{"formula": "amorphous mixed oxide of indium, gallium and zinc in the atomic proportions 4:1:1", "case": "In atom (bonded to 5 O; to 6 O without the defect; 2.35 Å from the defect) at an O vacancy (charge 0; the missing O was bonded to 4 In; nearest metals In at 1.7 Å, In at 1.9 Å, In at 2.4 Å, In at 2.7 Å and In at 3.5 Å)", "xc": "DFT (r2SCAN)", "remark": "not checked against measurements; a learned potential made the glass; with the core hole its sign may differ", "initial-state In 1s binding energy relative to the average for indium in the defect-free film [eV]": 0.20, "initial-state ΔBE(In 1s) vs. the same atom without the defect [eV]": 0.62}
{"formula": "C2H4 adsorbed on amorphous HfO2 with 6.7 OH per nm²", "case": "coverage 0.84 per nm², intact", "xc": "r2SCAN+rVV10", "remark": "one small patch, and a learned potential made the glass", "shortest C(adsorbate)-Hf(surface) bond length [Å]": 3.15, "largest-magnitude change in C-C bond length on adsorption (signed) [Å]": 0.006, "largest change in C-H bond length on adsorption [Å]": 0.002}
{"formula": "amorphous mixed oxide of indium, gallium and zinc in the atomic proportions 2:2:1", "case": "Zn atom (bonded to 4 O at 1.92 to 2.07 Å), melt-quench model no. 1, without defects", "xc": "DFT (r2SCAN)", "remark": "such values missed their lab check; a learned potential made the glass", "nuclear quadrupole coupling constant C_Q of ⁶⁷Zn [MHz]": 18.2, "quadrupolar asymmetry": 0.55}
{"formula": "freestanding ZrO2 membrane with (111) faces and 2 cation layers, derived from the polar oIII polymorph (Pca2_1)", "case": "1 by 2 cell, polar axis c, positive face gains and negative face loses 1 O²⁻ per 92 Å² cell, face names follow the film's polarization when cut", "xc": "one-shot HSE06 on r2SCAN+rVV10 orbitals and geometries", "remark": "not checked against measurements; the film left that phase as it relaxed, and what it became depends on the search", "surface excess energy per unit area relative to the parent crystal, averaged over both sides [J/m^2]": 0.976, "ΔE vs. bulk monoclinic (P21/c) [meV per cation]": 759.0, "formation energy per surface charge pair, referenced to the bare film (negative values are favorable) [eV]": -1.785}